## ordered Cd0.4Hg0.2Zn0.4Te [R3m], R3m configuration, 40% heteroatomic pairs
r²SCAN results
relative energy taking the R3m atomic ordering with 20% unlike-species pairs as zero: -0.791 meV atom⁻¹

## ordered PbS0.25Se0.5Te0.25 [R3m], R3m configuration, 10% heteroatomic pairs
SevenNet-l3i5 (machine-learned potential) results
relative energy taking the R3m atomic ordering with 20% unlike-species pairs as zero: 2.498 meV atom⁻¹

## Mg2HgZnS4 [R3m], R3m order with 10% unlike pairs
BEEF-vdW results
remark: doubtful: it includes the strain energy of another functional's geometry
relative energy taking the R3m atomic ordering with 20% unlike-species pairs as zero: -0.349 meV atom⁻¹

## ordered GeS0.5Se0.25Te0.25 [R3m], R3m configuration, 40% heteroatomic pairs
PET-MAD-S 1.6 (machine-learned potential) results
relative energy taking the R3m atomic ordering with 20% unlike-species pairs as zero: 1.894 meV atom⁻¹

## Al5 As2 N2 P1 [R3m], R3m configuration, 30% heteroatomic pairs
r²SCAN results
relative energy taking the R3m atomic ordering with 20% unlike-species pairs as zero: -0.830 meV atom⁻¹